Calculated properties

hexagonal LiBaBi [P-62m, hexagonal], -1% uniaxial strain along [0001] / HSE06@PBE / calculated Eg: 0.98 eV
tetragonal HfZrS4 [I41/a, tetragonal] / HSE06@PBE / calculated Eg: 2.02 eV
SnPb2S3 [Immm] / DFT-PBEsol / calculated Eg: 0.00 eV
trigonal InGa2Sb2As [P3m1, trigonal], +0.5% biaxial strain in the (11-20) plane / DFT-PBEsol / calculated Eg: 0.00 eV
rhombohedral Zn2PBr [R3m, rhombohedral], +1% biaxial strain in the (0001) plane / PBE+D3(BJ) / calculated Eg: 0.00 eV
rhombohedral Li16Sb2N8O [R-3, rhombohedral] / PBE+D3 / calculated Eg: 2.61 eV
orthorhombic Al2NP [Pmn21, orthorhombic] / HSE03 / calculated Eg: 0.80 eV
orthorhombic Sr2ZrTiO6 [Pmm2, orthorhombic] / DFT-HSE06 / calculated Eg: 4.09 eV